* defect chalcopyrite HgAl2Te4: r2SCAN+rVV10 electron effective mass m* 0.29 m_0
* TlPbScCl6 (space group P-31c): r2SCAN+rVV10 electron effective mass m* 8.90 m_0
* C21H13CdNO4 (space group P-1): r2SCAN+rVV10 electron effective mass m* 10.00 m_0
* La4FeGa3O12 (space group P-1): r2SCAN+U electron effective mass m* 30.00 m_0
* Rb4VF6 (space group R-3c): r2SCAN+U electron effective mass m* 0.56 m_0
* K2NaScBr6 (space group P21/c): r2SCAN+rVV10 electron effective mass m* 12.00 m_0
* BaMo2(P2O7)2 (space group C2/c): r2SCAN+U electron effective mass m* 3.80 m_0
* C17H16F2O2 (space group P-1): r2SCAN+rVV10 electron effective mass m* 9.00 m_0
* Na3SnCl6 (space group R3): r2SCAN+rVV10 electron effective mass m* 15.00 m_0
* PbTiO3 (space group Cc): r²SCAN electron effective mass m* 0.95 m_0
* BaSn2O2(OH)2 (space group P2_1/m): r2SCAN+rVV10 electron effective mass m* 0.81 m_0
* Rb2Ni(CO3)2 (space group R-3m): r2SCAN+U electron effective mass m* 4.00 m_0
* CaCoTeO5 (space group C2/c): r2SCAN+U electron effective mass m* 0.50 m_0
* C7H10I2N2OSe (space group P-1): r2SCAN+rVV10 electron effective mass m* 5.50 m_0
* RbAg2PSe4 (space group I-42m): r2SCAN+rVV10 electron effective mass m* 0.19 m_0
* SrMnCr2O8 (space group P-3m1): r2SCAN+U electron effective mass m* 2.90 m_0